1. orthorhombic MgNiSb [#62]: r²SCAN states at Fermi level with spin-orbit coupling 0.47 per eV per atom
2. hexagonal Ta<sub>5</sub>Al<sub>3</sub>B [#193]: r²SCAN interband ε2 (3 eV) 15, interband ε2 (5 eV) 8.9
3. monoclinic C<sub>5</sub>H<sub>5</sub>NO<sub>3</sub>SZn [#14]: r2SCAN+rVV10 elastic constant (C46) -1.2 GPa
4. Sr3CaCu2 [C2/m]: r²SCAN nearest neighbours (Cu–Cu) 2.44 Å, nearest neighbours (Ca–Cu) 3.04 Å, nearest neighbours (Sr–Cu) 3.09 Å